Computed values

compound & symmetry & case & theory & result \\
\hline
monoclinic Hf$_2$VSe$_6$ & C2/m & atomically thin sheet, 2 layers & PBE+D3(BJ) & cleaving energy 0.50 J/m2 \\
tetragonal HfZrO$_4$ & P$\bar{4}$m2 & point defect F$_{\mathrm{O}}$ (next to 2 Hf), 1 in 16 & DFT-PBE & substitution energy E$_{sub}$ 1.78 eV \\
MnCoAs & Pmm2 & - & DFT (LDA) & net magnetization 0.96 μ_B/atom \\
rhombohedral Fe$_2$Ni$_3$(10$\bar{1}$1) surface & R$\bar{3}$m & 8.5 Å film & DFT-PBEsol & density of states N(E) averaged over approximately E$_F$ ± 0.2 eV 1.078 states/eV per atom; spin polarisation in the vicinity of the Fermi level -65.78 %; maximum site-projected spin moment 2.790 μ_B \\